Simulation summary

At the DFT-HSE06 level, Re on Ge's site in GeSi3 in P-4m2 (an ordered alloy) shows a Re–Si nearest-neighbour bond length for charge 0 of 2.36 Å, a rhenium displacement from the lattice site in the 0 charge state of 0.01 Å, a Re–Si nearest-neighbour bond length for charge -1 of 2.34 Å and a rhenium displacement from the lattice site in the -1 charge state of 0.01 Å.